DFT results

When MoCl5 adsorbed on a full inhibitor layer of bis(dimethylamino)dimethylsilane (bound by SiMe2(NMe2)2 + H* → SiC4H12N* + C2H7N; 1.8 per nm²) on a-Al2O3 with a surface OH coverage of 7.2 per nm² (1.11 nm² cell, gas at 10 Pa) is calculated with transition-state theory on HSE06-D3(BJ)//r2SCAN+rVV10 (remark: not checked against measurements; it binds more strongly between the inhibitors; one patch of a glass that a learned potential made; the slab has a lower form; with estimated vibrations), the log10(θ) at adsorption-desorption equilibrium for the intact molecule, 400 °C, reactions ignored is -8.6.
When an O atom (bonded to C and Hf, and to Hf of the surface; one of 2 alike) of intact adsorbed Hf(OMe)4 on monoclinic HfO2(-111) hydroxylated to 2.3 bridged and 2.3 terminal OH groups/nm² (coverage 0.76 per nm²) is calculated with r2SCAN+rVV10 (remark: a bond of the surface opens), the oxygen–carbon bond length is 1.42 Å, the oxygen–hafnium bond length is 2.17 Å, the length of the O-Hf bond to the substrate is 2.13 Å and the vertical position with respect to the top non-H surface atom prior to adsorption is 0.5 Å.
When the gas-phase reaction CH3CH(CH3)CHC(CH3)CH3 → Hdmpd + H2 (Hdmpd: 2,4-dimethyl-1,3-pentadiene) is calculated with RPBE//PBE0-D3(BJ) (remark: the same calculation in ωB97M-V missed its lab check on main-group barriers), the activation enthalpy of an individual reaction step at 298 K is 237.1 kJ/mol.
We ran ωB97M-V//r2SCAN+rVV10 on CF on an a-SiO2 surface with an OH density of 4.1 nm⁻² (coverage 0.69 per nm², intact) (remark: the same calculation in r2SCAN+rVV10 missed its lab check; one small patch, and a learned potential made the glass; the surface is metastable, as it has a lower form; at best metastable, as a reacted form is lower in r2SCAN+rVV10) and found that its energy of adsorption, negative when adsorption is favorable is -0.26 eV.
We ran PBEsol ΔSCF on r2SCAN geometries on a Ti atom (bonded to 3 N at 1.99 to 2.09 Å, 2 O at 2.15 Å and 1 F at 2.42 Å; bonded to the added F; in the electrode's outer plane that the polarization points away from) at F on O's site (1.3 Å outside the electrode's outer plane that the polarization points away from) in a stack of o-Hf0.5Zr0.5O2 layer with TiN(111) contacts on both sides and a surplus of 5.6 O atoms per nm² (remark: atoms' shifts narrowly missed their lab check; one small model of the interface; the oxide has a head-to-head domain wall) and found that its Ti 2p3/2 binding energy relative to the Fermi level, calibrated to one measured line is 455.34 eV, its Ti 2p binding energy shift with respect to the average peak position within the electrode without the defect is -0.26 eV, its Ti 2p ΔBE (initial-state part, ref. mean BE inside the electrode without the defect) is -0.06 eV and its total minus initial-state Ti 2p core-level shift, both measured from the mean line inside the electrode in the defect-free model is -0.20 eV.
We ran r2SCAN+rVV10 on the etch step (*Ge)SiF3 + F(g) → *Ge• + SiF4(g) (F• breaking the last Si-Ge back bond, from the Si side; once the site has reacted with 2 F2) on Si0.5Ge0.5(100)-(2×1), with one F on each dimer atom (at a site where one Si atom starts bonded to F at 1.56, F at 1.59, F at 1.59, Ge at 2.36 Å, 1.22 nm² cell) (remark: one random arrangement of the alloy) and found that its ZPE(separated products) − ZPE(separated reactants) is 0.05 eV.
When Hf0.5Zr0.5O2 in the tetragonal P42/nmc phase with 12.5% aluminum and 12.5% tantalum substitution on the cation sublattice (stress-free, one quasi-random Hf12Zr12Al4Ta4O64 cell) is calculated with r2SCAN+rVV10 (remark: the tetragonal cell is distorted, and is tetragonal only on average), the ECN of Ta is 5.9, the mean bond distance of Ta to its bonded neighbours is 2.011 Å, the ECN of O is 2.9 and the mean bond distance of O to its bonded neighbours is 2.063 Å.
When a near-interface Ga dangling bond backed by three N, SiO2 on the polar faces of GaN (0.7 Å into the GaN from interface 1, the Ga face, (0001), of GaN against SiO2, total charge 0, reaction: Ga-H → bare Ga + H on a nearby anion) is calculated with RPBE + transition-state theory with a kT/h prefactor (remark: one path at one site in one model; not checked against measurements), the order of magnitude, log10(k/s⁻¹), of the forward rate with zero-point vibrational energy correction at 125 °C is -4.5 and the order of magnitude, log10(k/s⁻¹), of the forward rate with zero-point vibrational energy correction at 400 °C is 2.8.
When an F atom (bonded to B) of intact adsorbed BF3 on 4H-SiC(0001) surface whose top silicon atoms each carry one chemisorbed OH (coverage 1.02 per nm²) is calculated with r2SCAN on r2SCAN+rVV10 geometries (remark: an idealized termination), the ground-state q_Bader(F) is -0.84 e, the Bader charge on core-ionised F, counting the hole's positive charge is 0.01 e and the Bader electrons gained by the adsorbate upon core-hole creation (overestimates the charge transfer) is 0.10.
We ran GGA-PBEsol on polar orthorhombic HfO2 (space group 29) with cation-site Sc at 6.25% and compensating O vacancies on 1.56% of the O sublattice ((001) film at -2% biaxial strain, one quasi-random Hf30Sc2O63 cell) (remark: not checked against measurements) and found that its calculated electronic band gap (counting any defect levels) is 3.48 eV.
We ran r²SCAN on a Ga atom (neighbours O at 1.82, 1.89, 1.89, 2.04 and 2.09 Å; nearest metal Zn at 2.84 Å; 2.35 Å from the defect) at interstitial H (charge 0; as H on metal; nearest metals Zn at 1.8 Å, Zn at 2.1 Å, Ga at 2.4 Å, Zn at 2.4 Å and Zn at 2.9 Å) in In-Ga-Zn oxide (amorphous, 1:1:4 metal atomic ratio) (remark: a learned potential made the glass; this form is never the stable one in HSE06) and found that its integrated s spin density within the atom's PAW sphere is -0.003 electrons, its p-electron spin moment of the atom within its PAW sphere is -0.004 electrons and its d component of the site-projected spin magnetisation (PAW sphere) is 0.000 electrons.
When a hexagonal wurtzite Al0.75Y0.25N(0001) slab between the Nb-terminated (111) surfaces of two NbN electrodes shorted together (8 cation planes thick, ordered alloy with zigzag chains of the rarer cation, rock-salt NbN strained to fit the film, abrupt single-domain model) is calculated with r2SCAN+rVV10 (remark: not checked against measurements), the min. principal electrode strain for lattice matching to the film (tensile > 0) is 3.3 % and the upper principal value of the electrode's lattice-mismatch strain when fitted to the film (positive if stretched) is 7.4 %.